[scalar-relativistic Hartree-Fock] free pair of neutral cobalt and iodine atoms, lowest electronic state found, relative to the separated-atom limit (remark: not checked against measurements): interaction energy (1.3 Å apart) = 46.85 eV, interaction energy (1.4 Å apart) = 30.93 eV, interaction energy (1.5 Å apart) = 20.49 eV, interaction energy (1.6 Å apart) = 13.51 eV, interaction energy (1.8 Å apart) = 5.537 eV, interaction energy (2 Å apart) = 1.202 eV
[DFT-PBEsol] Pca2₁ ZrO2 with Y on 3.12% and Nb on 3.12% of the cation sites, no applied stress, random alloy modelled by one Zr30YNbO64 SQS, single-domain, axis convention: 1 the longest axis, 3 parallel to P on the fluorite-referenced branch (remark: not checked against measurements): elastic constant C11 = 355 GPa, elastic constant C22 = 371 GPa, elastic constant C33 = 358 GPa, elastic constant C23 = 124 GPa, elastic constant C13 = 109 GPa, elastic constant C12 = 141 GPa
[ωB97M-V/SMD//B3LYP-D4] H3O⁺-mediated hydrolysis of the Si–O bond of Si(OH)F2-OH in water, 3 extra explicit H2O, [etchant] = 1 M, associative pathway (remark: this method missed its lab check; probably too high, as the hydronium must stay beside the bond): Gibbs energy of the product complex relative to the separated reactants (25 °C) = 30.4 kJ/mol
[HSE06 on r²SCAN geometries] amorphous Ga-Zn mixed oxide with a molar Ga-to-Zn ratio of 2:1, O atom (bonded to 3 Ga and 1 Zn; to 2 Ga and 1 Zn without the defect; 2.13 Å from the defect) at an O vacancy holding one H (charge +1; as H on metal; the missing O was bonded to 3 Ga; nearest metals Ga at 1.8 Å, Ga at 2.0 Å, Ga at 2.3 Å, Zn at 3.2 Å and Ga at 3.3 Å) (remark: such values missed their lab check; a learned potential made the glass; the sign means little, as η is near 1): quadrupole coupling C_Q of ¹⁷O = 3.98 MHz
[ωB97M-V//r²SCAN+rVV10] Si(nPr)Cl3 adsorbed on amorphous SiO2 with 4.1 OH per nm², molecular adsorption, coverage 0.69 nm⁻² (remark: the same calculation in r2SCAN+rVV10 missed its lab check; one small patch, and a learned potential made the glass; the surface is metastable, as it has a lower form): adsorption energy (negative if bound) = -0.89 eV
[DFT-HSE06] m-HfO2, fluorine-nitrogen pair (F_O–N_i), charge +1, spin 1/2, on the O site with 3 Hf at a mean 2.08 Å, about C1 symmetry, nucleus: Hf with 7 O at 2.04 to 2.31 Å and 1 N at 2.78 Å, 2.78 Å from the atom with the most spin (remark: this charge is never the stable one): net spin on the atom (in its Voronoi cell) = 0.002 electrons, net d spin on the atom (in its PAW sphere) = 0.001 electrons
[ωB97X-D3(BJ)] gaseous ZnCl(OSiH3)⁻, doublet, anion of: chloro(siloxo)zinc: zero-point energy = 0.800 eV, lowest harmonic wavenumber = 44 cm-1, highest harmonic wavenumber = 2168 cm-1
[HSE06 on r²SCAN+rVV10 geometries] wurtzite AlN with Sc on 41.7% of the cation sites, (0001) film at -2% biaxial strain, one quasi-random Al28Sc20N48 cell (remark: this method missed its lab check): theoretical band gap (counting any defect levels) = 4.72 eV
[r²SCAN+rVV10] CoCp2 adsorbed on bare amorphous InGaZnO4, molecular adsorption, coverage 0.86 nm⁻² (remark: the gap nearly closes, so it's sensitive to the cell and method; one small patch, and a learned potential made the glass): deformation energy of the surface = 0.23 eV, deformation energy of the adsorbate = 0.11 eV, interaction energy of the deformed adsorbate and surface = -2.00 eV, nonlocal dispersion term of the adsorption energy = -0.46 eV
[B2GP-PLYP-D3(BJ)//ωB97X-D3(BJ)] gaseous RuCp2, name: bis(cyclopentadienyl)ruthenium: vertical ionization energy = 7.46 eV
[PBEsol on HSE06 geometries] bixbyite In2O3, interstitial nitrogen atom (N_i), charge 0, spin 1/2, about C1 symmetry, nucleus: In with 5 O at 2.11 to 2.21 Å and 1 N at 2.40 Å, 2.4 Å from the atom with the most spin: net spin on the atom (in its Voronoi cell) = 0.033 electrons
[r²SCAN+rVV10] wurtzite-structure AlN with 41.7% of its cation sites occupied by Er, fully relaxed, single Al28Er20N48 SQS (remark: this method missed its lab check): optical permittivity perpendicular to c = 5.31, optical permittivity along c = 5.43
[transition-state theory with Eckart tunneling on r²SCAN-D4//ωB97X-D3(BJ)] gas-phase oxidative addition Pt(CH3)2(cod) + Si2H6 → Pt(SiH3)2(CH3)2(cod), cod: 1,5-cyclooctadiene (remark: the same calculation in ωB97M-V missed its lab check on rates; may be far slower at low pressure): log10 of the rate constant in cm³ molecule⁻¹ s⁻¹ (100 °C, high-pressure limit) = -26.8, log10 of the rate constant in cm³ molecule⁻¹ s⁻¹ (200 °C, high-pressure limit) = -24.5, log10 of the rate constant in cm³ molecule⁻¹ s⁻¹ (300 °C, high-pressure limit) = -22.9, log10 of the rate constant in cm³ molecule⁻¹ s⁻¹ (400 °C, high-pressure limit) = -21.8
[rev-vdW-DF2//r²SCAN+rVV10] bare (110) face of molybdenum, reaction Mo(CO)6 → Mo(CO)5* + CO* at a full inhibitor layer of HCOOH (bound by HCOOH → CHO2* + ½ H2; 7.2 per nm²), less one molecule per cell,, cell footprint 1.54 nm² (remark: not checked against measurements; the inhibitors move aside, over an unknown barrier; the top may be a constrained point on the way into the layer): transition-state energy (relative to the separated reactants) = 1.27 eV, shift of the transition-state energy by the inhibitor (inhibited less uninhibited surface, each at its best site) = 5.89 eV
[scalar-relativistic MP2] free pair of neutral titanium and selenium atoms, lowest electronic state found, relative to the separated-atom limit (remark: not checked against measurements): interaction energy (0.25 Å apart) = 8068.9 eV, interaction energy (0.3 Å apart) = 5255.6 eV, interaction energy (0.35 Å apart) = 3629.2 eV, interaction energy (0.4 Å apart) = 2563.3 eV, interaction energy (0.45 Å apart) = 1786.6 eV, interaction energy (0.5 Å apart) = 1278.9 eV
[r²SCAN+rVV10] rutile TiO2 with 1 Sc for Ti and 1 Cl for O in 8 formula units, lowest arrangement found, stress-free, space group Cm, the ideal rutile cell's axes a ≤ b (remark: not checked against measurements; undoped rutile TiO2 comes out much too soft; includes local shifts around the defects): mean polar displacement of Ti along a = 0.083 Å, mean polar displacement of Ti along b = 0.058 Å, mean polar displacement of Ti along c = 0.000 Å
[ωB97M-V//ωB97X-D3(BJ)] gaseous MgH(NHMe), name: hydrido(methylamido)magnesium: Mg 3s share of the extra electron's orbital in the relaxed anion = 40 %, H 1s share of the extra electron's orbital in the relaxed anion = 13 %, share of the extra electron's orbital in the relaxed anion that lies outside the free atoms' occupied shells = 43 %, root-mean-square radius of the extra electron's orbital in the relaxed anion = 2.8 Å
[CCSD(T)//ωB97X-D3(BJ)] dissociative attachment of a free electron to OCH2CF3 (gas phase, products CF3CH2⁻ and O), parent molecule: 2,2,2-trifluoroethoxyl radical (remark: not checked against measurements): thermochemical threshold energy at 0 K = 2.39 eV
[DFT-PBEsol] Σ19 (532)[-111] symmetric tilt grain boundary in L12 Al3Sc (remark: not checked against measurements): grain boundary energy = 1.092 J/m²
[DD-PBE0 on HSE06 geometries] rutile SnO2, vacancy on the tin sublattice (V_Sn), charge -3, spin 1/2, about C1 symmetry, nucleus: Sn with 6 O at 1.93 to 2.12 Å, 2.1 Å from the atom with the most spin (remark: the isotropic part lacks core polarization): isotropic ¹¹⁹Sn hyperfine coupling a = 155 MHz, axial ¹¹⁹Sn hyperfine coupling b (A∥ = a + 2b) = 5.99 MHz
[ωB97M-V/SMD//B3LYP-D4] NH3-mediated Ti–O bond hydrolysis in Ti(OH)3–OTi(OH)3 (TiO2 cluster model) in water, 3 additional explicit water molecules, 1 M etchant, hydrolysis (remark: this method missed its lab check; the metal has fewer neighbors than in many solids, so may react far more easily than its film; the metal may hold too few waters; ωB97M-V's barriers on metals are below measured ones; forms with a further bridge, which can be much lower, were left out): gas-phase electronic part of the Gibbs energy barrier at 25 °C = 31.1 kJ/mol, continuum solvation part of the Gibbs energy barrier at 25 °C = 5.3 kJ/mol, zero-point part of the Gibbs energy barrier at 25 °C = 0.7 kJ/mol, thermal enthalpy part of the Gibbs energy barrier at 25 °C = -3.6 kJ/mol, entropic (-TΔS) part of the Gibbs energy barrier at 25 °C = 6.3 kJ/mol
[DFT-r2SCAN] fcc Ir0.5Pt0.5 with random site occupancy: lattice constant a = 3.891 Å, mean Ir-Ir bond length = 2.726 Å, mean Ir-Pt bond length = 2.756 Å, mean Pt-Pt bond length = 2.771 Å
[HSE06 on r²SCAN geometries] amorphous In-Ga-Zn oxide (In:Ga:Zn = 3:1:2), O atom (bonded to 1 In, 1 Ga and 2 Zn at 1.85 to 2.43 Å), defect-free, quenched sample 3 (remark: such values missed their lab check; a learned potential made the glass): quadrupole coupling C_Q of ¹⁷O = -3.97 MHz
[DFT-PBEsol] wurtzite-structure Al0.83Sc0.17N with 2.08% of its cation sites occupied by In, fully relaxed, single Al39Sc8InN48 SQS (remark: the same calculation in r2SCAN+rVV10 missed its lab check): optical permittivity perpendicular to c = 5.04, optical permittivity along c = 5.30
[scalar-relativistic ωB97M-V] free pair of neutral carbon and magnesium atoms, lowest state identified, spin-unrestricted SCF (remark: unlike r2SCAN's): net number of unpaired spins (0.7 Å apart) = 0.00, net number of unpaired spins (1.1 Å apart) = 0.00
[r²SCAN-D4//ωB97X-D3(BJ)] TeOBr + O⁻ channel of DEA to gaseous TeO2Br (remark: not checked against measurements): thermochemical threshold energy at 0 K = 1.17 eV
[r²SCAN+rVV10] TiF4 adsorbed on bare W(110), coverage 0.88 per nm², intact: shortest bond from adsorbate Ti to surface W = 2.63 Å, shortest bond from adsorbate F to surface W = 2.08 Å, largest change in Ti-F bond length on adsorption = 0.231 Å
[r²SCAN with HSE06 band edges] zinc-blende BP, tin-on-phosphorus substitution (Sn_P), under the most favourable growth conditions for the dopant, Δμ_Sn = 0 eV and Δμ_P = -0.7 eV relative to the elemental phases (remark: not checked against measurements): formation energy with Fermi level at valence band top (charge 0) = 3.33 eV, formation energy with Fermi level at valence band top (charge -1) = 4.03 eV, formation energy with Fermi level in mid gap = 3.05 eV
[transition-state theory on r²SCAN-D4//PBE0-D3(BJ)] the gas-phase reaction SnCl3(NHEt) → SnHCl3 + HN=CHMe (remark: not checked against measurements): log10 of the high-pressure rate constant in s⁻¹ (200 °C) = -9.7, log10 of the high-pressure rate constant in s⁻¹ (300 °C) = -5.7, log10 of the high-pressure rate constant in s⁻¹ (400 °C) = -2.8
[DFT-HSE06] alpha-GaN, boron-vacancy pair (B_Ga–V_Ga), charge -1, spin 1, about C1 symmetry, nucleus: N with 3 Ga at 1.92 to 1.93 Å, 3.63 Å from the atom with the most spin: net p spin on the atom (in its PAW sphere) = 0.537 electrons
[r²SCAN+rVV10] initially clean Al(110) after adsorption of 4.4 O atoms per nm², simulation cell with a 0.90 nm² cross-section parallel to the surface (remark: a rebuilt layer, which a real surface needn't reach): number of broken back bonds in the cell = 13
[PBE0-D3(BJ)//ωB97X-D3(BJ)] electron-impact fragmentation of Ru(O)H gas into the cation RuO⁺ and the atomic anion H⁻ (remark: not checked against measurements; a ground state's spin is unsure): thermochemical threshold energy at 0 K = 10.90 eV